Simulation summary

compound	space group	method	result
CTi3V3	Fd-3m, No. 227	r²SCAN	magnetisation μ_0M 0.081 T; electron spin polarisation at ε_F -11 %
CGaTi6	R-3, No. 148	r²SCAN	magnetisation μ_0M 0.099 T; electron spin polarisation at ε_F 8 %
PdZn8Zr3	R3m, No. 160	r²SCAN	magnetisation μ_0M 0.10 T; electron spin polarisation at ε_F 2 %
Cl12PdRb4Sb	P4/mmm, No. 123	r²SCAN+rVV10	magnetisation μ_0M 0.017 T; electron spin polarisation at ε_F 20 %
CuFeTi2	P4/mmm, No. 123	r²SCAN	magnetisation μ_0M 0.052 T; electron spin polarisation at ε_F 11 %
Fe3Ni2O24P6V	R3, No. 146	r²SCAN+U	magnetisation μ_0M 0.027 T
B6Ba7NbO18	R-3, No. 148	r²SCAN	magnetisation μ_0M 0.024 T
Ir2NiRu	P4/mmm, No. 123	r²SCAN	magnetisation μ_0M 0.16 T; electron spin polarisation at ε_F -24 %